Q: What does PET-MAD-S 1.6 (machine-learned potential) give for CsCuTiN2 (space group P-4m2)?
A: The lowest optical phonon at the zone centre (negative if imaginary) is 58.11 cm⁻¹.